At the WC level, the (11-20) surface of Hg2SSe (P3m1) (8.5 Å film) (remark: doubtful: it includes the strain energy of another functional's geometry) shows a surface energy of 0.16 J/m2.

At the vdW-DF-C09 level, a CoNi2Si6(100) slab (Immm, no. 71) (t_film = 5.7 Å) (remark: doubtful: it includes the strain energy of another functional's geometry) shows a surface energy of 1.95 J/m2.

According to PET-MAD-S 1.6 (machine-learned potential), the (110) surface of ScTaRu2 (Fm-3m) (6.7 Å film) has a surface energy of 2.61 J/m2.

According to MACE-MPA-0 (machine-learned potential), the (001) surface of epsilon-Ti2N (P42/mnm) (7.5 Å film) has a surface energy of 2.58 J/m2.

According to PBEsol, a ZnGa2S4(101) slab (I-42m, no. 121) (t_film = 18.6 Å) has a surface energy of 0.64 J/m2.

At the SevenNet-l3i5 (machine-learned potential) level, a L12 PdCu3(111) slab (t_film = 4.3 Å) shows a surface energy of 1.25 J/m2.

According to MS2, a Na3Bi(110) slab (Fm-3m, no. 225) (t_film = 8.1 Å) (remark: doubtful: it includes the strain energy of another functional's geometry) has a surface energy of 0.44 J/m2.

According to PET-OMAD-S (machine-learned potential), a ZrSi2(001) slab (Fddd, no. 70) (t_film = 4.5 Å) has a surface energy of 1.66 J/m2.

According to revPBE, the (110) surface of LaSO (Cmce) (10.9 Å film) (remark: doubtful: it includes the strain energy of another functional's geometry) has a surface energy of 0.82 J/m2.

According to LDA, an alpha-Ga2O3(0001) slab (t_film = 9.0 Å) (remark: doubtful: it includes the strain energy of another functional's geometry) has a surface energy of 1.60 J/m2.

According to PBEsol, a ReTe2(110) slab (Pa-3, no. 205) (t_film = 4.6 Å) has a surface energy of 0.81 J/m2.

According to PW91, a Pb4S2SeTe(100) slab (C2/m, no. 12) (t_film = 21.1 Å) (remark: doubtful: it includes the strain energy of another functional's geometry) has a surface energy of 0.40 J/m2.